Simulation summary

La2Ga2In2O (space group I4/mmm) / PBEsol / single-crystal elastic constant C33 113.7 GPa / single-crystal elastic constant C44 16.54 GPa / Voigt-Reuss-Hill Poisson ratio ν_VRH 0.284 / aggregate compressional wave velocity V_P 3.527 km/s / polycrystalline transverse sound velocity 1.936 km/s / θ_D from elastic constants 223.9 K